DFT results

Task: estimate the DFT-HSE06 result for Hg₄Te₃S [P4̄3m] (remark: doubtful: it includes the strain energy of another functional's geometry).
Answer: energy of mixing from HgTe and HgS in the F-43m structure 24.36 meV/atom

Q: What does DFT-HSE06 give for Hg₂TeS [P4̄m2] (remark: doubtful: it includes the strain energy of another functional's geometry)?
A: The energy of mixing from HgTe and HgS in the F-43m structure is 33.20 meV/atom.